(Ca, Zr)-codoped w-AlN with Ca on 16.7% and Zr on 16.7% of cation sites, 0 GPa, Al32Ca8Zr8N48 quasirandom supercell, single configuration
functional: r²SCAN+rVV10
effective coordination number of N: 3.5
mean bond length of nitrogen atoms: 1.948 Å

bare Ru(0001), Cl atom (in ClMoO2; bonded to Mo) of the adsorbed product of the step MoO2Cl2 → MoO2Cl* + Cl*, coverage 0.99 per nm²
functional: RPBE ΔSCF on r²SCAN+rVV10 geometries
remark: its lab check passed, but had no case like this; the product may have lower forms
BE(Cl 2p3/2) relative to the Fermi edge with single-line experimental calibration: 198.47 eV